Computed values

Q: What does GAM give for CrNb3C2N2 (space group P3m1)?
A: The density of states within about 0.2 eV of the Fermi level is 0.345 states/eV per atom.

Task: estimate the HSE06+D3(BJ) result for FeNiTe (space group P-3m1).
Answer: density of states within about 0.2 eV of the Fermi level 0.293 states/eV per atom, spin polarisation near the Fermi level -3.50 % and largest spin moment on one atom 3.069 μB